Computed values

* SiOCH model surface of methylated a-SiO$_2$ (2.8 Si-CH$_3$/nm², 1.4 OH/nm²), reaction BuPO3H2 → O2P(OH)Bu* + H* (by O-H scission, opening one of the surface's Si-O bonds; BuPO3H2 = butylphosphonic acid), supercell area of 1.45 nm²: r2SCAN+rVV10 (remark: not checked against measurements; one patch of a glass that a learned potential made; the slab may have a lower form) E(adsorbed products) − E(separated reactants) -0.59 eV
* a-InGaZnO$_4$ obtained at a quenching rate of 3 K ps⁻¹, O atom (bonded to 1 In, 1 Ga and 1 Zn; 2.64 Å from the defect) at interstitial H (charge -1; as H on metal; nearest metals Zn at 1.7 Å, Zn at 1.9 Å, In at 2.2 Å, Ga at 2.7 Å and Ga at 3.1 Å): HSE06 on r2SCAN geometries (remark: such values missed their lab check; a learned potential made the glass; usually not the lowest form at this charge; includes a lasting rearrangement of the glass) ¹⁷O NMR quadrupolar coupling parameter C_Q 5.53 MHz
* W (space group Im-3m), in tension along [111], other stresses relaxed: r²SCAN dilatation at 30% applied strain in tension 12.4 %
* gaseous BHMe, name: hydrido(methyl)boron: B2GP-PLYP-D3(BJ)//ωB97X-D3(BJ) (remark: not checked against measurements) vertical ionisation energy (VIE) 7.99 eV, EA_adiab -0.12 eV, first VDE of the corresponding monoanion 0.15 eV
* amorphous HfO2 with 6.7 OH per nm², reaction [C4H10N]* + HfCl4 → Cl* + [C4H10N]HfCl3 at a full inhibitor layer of butylamine (bound by BuNH2 + OH* → C4H10N* + H2O; 4.2 per nm²), less one molecule per cell,, 1.19 nm² cell, gas at 10 Pa: transition-state theory on optB88-vdW//r2SCAN+rVV10 (remark: not checked against measurements; from a constrained structure, not a true saddle; in the adsorbed product the ligand only bridges to the surface; one patch of a glass that a learned potential made; the constraint may raise the top; the products lie above the transition state; with estimated vibrations) log10 of the site-normalised net rate (s⁻¹) at 150 °C, parallel reactions not considered -2.2, log10 of the site-normalised net rate (s⁻¹) at 250 °C, parallel reactions not considered 1.9, log10 of the site-normalised net rate (s⁻¹) at 350 °C, parallel reactions not considered 4.0
* gaseous HfH2F2, name: difluorodihydridohafnium: ωB97X-D3(BJ) r(Hf-H) (center to ligand) 1.849 Å, r(Hf-F) (center to ligand) 1.894 Å, angle F-Hf-F 113 deg, smallest ∠(F–Hf–H) 108 deg, widest F–Hf–H angle 109 deg, angle H-Hf-H 109 deg
* reaction Mo(OH)* → Mo* + OH* on Mo/Si-terminated tetragonal MoSi2(110): optB88-vdW//rev-vdW-DF2 (remark: this method puts whole depositions too far uphill) reaction energy at infinite separation of the adsorbed species 0.63 eV
* the reaction N2* → 2 N* on Si-terminated CoSi2(111) precovered with 16.1 Si per nm², 1.12 nm² cell: optB88-vdW//rev-vdW-DF2 (remark: the same calculation in rev-vdW-DF2 missed its lab check on clean surfaces' barriers; the surface itself rearranges) E$_{TS}$ − E$_{IS}$, with the adsorbed reactant as initial state 1.54 eV, transition-state energy referenced to the vapor-phase reactant 1.43 eV, E$_{TS}$(covered) − E$_{TS}$(clean), both relative to the gas phase -0.57 eV
* amorphous Si$_3$N$_4$ with 4.3 × 10¹⁴ F/cm² and 4.3 × 10¹⁴ NH/cm², reaction Hf(NMe2)4 → Hf(NMe2)3* + NMe2* (opening one of the surface's Si-N bonds; Hf(NMe2)4 = tetrakis(dimethylamido)hafnium), supercell area of 1.16 nm²: HSE06-D3(BJ)//r2SCAN+rVV10 (remark: r2SCAN+rVV10 missed its lab check on barriers; crowded by its periodic images; its edge-sharing tetrahedra may be unusually reactive; one patch of a glass that a learned potential made; the saddle may be that of another motion; the slab has a lower form) surface reaction barrier starting from the adsorbed state 0.38 eV, TS energy relative to separated reactants -1.12 eV
* wurtzite Al0.75Sc0.25N with Ca on 2.08% of the cation sites and Hf on 2.08% of the cation sites, stress-free, one quasi-random Al34Sc12HfCaN48 cell, single domain: GGA-PBEsol (remark: not checked against measurements) C$_{11}$ 298 GPa, C$_{12}$ 143 GPa, C$_{13}$ 127 GPa, C$_{33}$ 217 GPa, C$_{44}$ 94 GPa
* Si$_{0.5}$Ge$_{0.5}$(100)-2×1 surface with one hydrogen atom bonded to each end of every dimer, tricarbonyl(trimethylenemethane)ruthenium adsorbed, supercell area of 1.22 nm²: rev-vdW-DF2//r2SCAN+rVV10 (remark: not checked against measurements; one random arrangement of the alloy) molecular ΔE$_{ads}$ (negative for binding) -0.39 eV
* Mo at the (21-31) twin boundary in hcp Ru, one solute atom per 0.93 nm²: RPBE (remark: only its sign in r2SCAN was checked against measurements) Rice-Wang embrittlement energy per solute atom, signed negative for embrittlers and positive for cohesion enhancers, solute not redistributed after cleavage 0.21 eV
* wurtzite GaN (space group P63mc), Cd on Ga's site next to Si on Ga's site, net spin 1 μB at charge +1 and 0 μB at charge 0: r²SCAN (remark: one charge would lose its carrier to a band; depends on the cell's size; such values missed their lab check) emission FWHM at 0 K for electron capture in charge state +1 0.30 eV
* gas-phase reaction Si(CH3)2(N(CH3)2)2 + cyclo[CH2SiH2CH2SiH2] → Si(CH3)2(N(CH3)2)(CH2SiH2CH2SiH2N(CH3)2), second reactant: a molecular model of a carbosilane ring of two Si; surface modeled: a low-k organosilicate: PW6B95-D3(BJ)//ωB97X-D3(BJ) (remark: not checked against measurements) enthalpic barrier at 298 K from infinitely separated reactants along the singlet reaction path 139.3 kJ mol⁻¹
* Si (silicon), boron–carbon defect pair (B$_{\mathrm{Si}}$–C$_{\mathrm{i}}$), charge 0, spin 1/2, about C2v symmetry, nucleus: Si with 1 C at 1.87 Å and 3 Si at 2.34 to 2.44 Å, 1.87 Å from the atom with the most spin, mean of 2 alike: HSE Voronoi spin population of the atom 0.010 electrons, s-projected spin magnetization within the atom's PAW sphere -0.003 electrons, net p-electron spin within the atom's projector augmented-wave sphere -0.011 electrons, N$_d$↑ − N$_d$↓ in the atom's PAW sphere 0.011 electrons
* amorphous In2O3, O atom (neighbours In at 2.08 Å (which has 5 O), In at 2.12 Å (6 O), In at 2.14 Å (6 O)), defect-free, quenched sample 2, 1 eV broadening, energy scale calibrated to ZnO's measured peak: LAK with a full core hole on r2SCAN geometries (remark: not checked against measurements; a learned potential made the glass) cross section at the 1st of 2 maxima in the O K-edge NEXAFS spectrum 0.87 Mb, maximum cross-section σ$_{max}$ of O K-edge absorption peak 2 of 2 0.77 Mb
* F⁻-mediated splitting of Ge(SiH$_3$)(OH)$_2$-SiH$_3$ (SiGe model cluster) at its Ge–Si bond under aqueous conditions, 2 additional explicit H₂O, etchant at 1 mol L⁻¹, associative reaction path: DLPNO-CCSD(T)/CBS//B3LYP-D4 plus ωB97M-V/SMD solvation (remark: this method missed its lab check) Gibbs free energy change from the separated reactants to the product complex at 25 °C -3.7 kJ mol⁻¹
* a free-standing (001) film of 6 cation layers cut from polar orthorhombic (Pca21) Hf0.5Zr0.5O2, polar axis c, Hf and Zr in alternate planes, with 1 × (NH2⁻ added on the positive face and H⁺ added on the negative face) per 26 Å² cell: r2SCAN on r2SCAN+rVV10 geometries (remark: not checked against measurements; rough, as the bare film leaves this phase) total-energy change per pair of compensating surface charges, relative to the bare film, with NH$_3$ consumed (negative if favored) -0.447 eV
* gas-phase dissociative ionization e⁻ + Me2O → CH2OMe⁺ + H + 2 e⁻, parent molecule: dimethyl ether: B2GP-PLYP-D3(BJ)//ωB97X-D3(BJ) (remark: this method's mean absolute error is over its lab check's limit) E$_{th}$ (thermochemical, 0 K) 10.93 eV
* isolated H⁰–Hf⁰ atom pair, spin-polarized (unrestricted), lowest state found: scalar-relativistic r2SCAN expectation value of the S² operator with the atoms 0.3 Å apart 4.21, expectation value of the S² operator with the atoms 0.35 Å apart 4.16, expectation value of the S² operator with the atoms 0.4 Å apart 4.08, expectation value of the S² operator with the atoms 0.45 Å apart 3.96, expectation value of the S² operator with the atoms 0.5 Å apart 3.77, expectation value of the S² operator with the atoms 0.6 Å apart 0.89
* AlH$_2$/Mo(110) adsorption system: rev-vdW-DF2 (remark: some starts fell apart, so it may be short-lived) net adsorbate charge (Bader partitioning of the electron density) 0.06 e, adsorbate-induced work function change, one adsorbate per 1.12 nm² 0.16 eV, wavenumber of the stiffest harmonic adsorbate mode 1866 1/cm
* CuAl$_2$ (copper dialuminide) (space group I4/mcm, No. 140), slip by 1/2[1-11] on (110), interplanar spacing 1.35 Å at the slip plane: LDA on r2SCAN geometries (remark: not checked against measurements) γ$_{us}$ (normal relaxation only) 1191 mJ/m²
* F-43m GaAs containing 6.9×10²⁰ cm⁻³ of Zn_Ga defects (3.12% of Ga sites), periodic dopants in charge state q = 0, undoped lattice parameters from r2SCAN, w/o SOC: LAK on r2SCAN geometries (remark: not checked against measurements) Fermi velocity relative to that of the undoped band, corrected for supercell zone folding 0.99, unfolded spectral weight at the Fermi level 95 %, contribution of zinc orbitals to the band on the Fermi surface (FS) 2.6 %, projection of the pristine host band onto the atom the dopant replaces, at the Fermi surface 0.9 %
* H at a subsurface interstitial site of the Al/Ni-terminated NiAl(110) surface, 1.4 H atoms/nm², lowest-energy site within 2.15 Å below the surface: r2SCAN+rVV10 on rescaled rev-vdW-DF2 geometries (remark: the same calculation in rev-vdW-DF2 missed its lab check on pure metals) reaction energy ΔE for 1/2 H$_2$(g) → absorbed H (ΔE < 0 exothermic) 0.57 eV, relative energy (on-surface hydrogen taken as zero) 1.04 eV